Simulation summary

With DSH, we obtain for InAlS3 (R3c) a calculated smallest valence-to-conduction band gap at the same k-point of 2.926 eV. With r2SCAN-L, we obtain for WNi2Al (P4/mmm) (remark: doubtful: it includes the strain energy of another functional's geometry) a ΔHf of -0.27 eV/atom. With PBEsol, we obtain for AlP (P42/mnm, #136) (under biaxial strain of -3% in the (100) plane) a lowest optical phonon frequency at Γ (imaginary shown as negative) of 57.51 cm-1, an average high-frequency dielectric constant of 8.336 and a direction-averaged n(0) of 2.887. As measured, unstrained AlP (F-43m) has an electronic permittivity of 7.54 and a refractive index of 2.97 (at the band-gap photon energy). With HSEsol, we obtain for GaAl4CuO8 (R3m, #160) a lowest optical phonon frequency at Γ (imaginary shown as negative) of 143.9 cm-1. Calculations on OsO2 (P42/mnm) (+5.4% shear strain between [110] and [001]) with HISS yield a calculated Eg of 0.00 eV. Calculations on Co4RhNb (F-43m, #216) with LDA yield a DOS within ~0.2 eV of EF of 1.683 states/eV per atom, a spin polarization near EF of -61.36 % and a maximum atom-resolved spin moment of 1.335 μB. With HISS, we obtain for Pt2Se3Te (P3m1) (-2% uniaxial strain along [1-100]) a DOS within ~0.2 eV of EF of 0.102 states/eV per atom. Calculations on GaLuTe3 (Cmc21, #36) with BEEF-vdW yield a ΔHf of -0.80 eV/atom.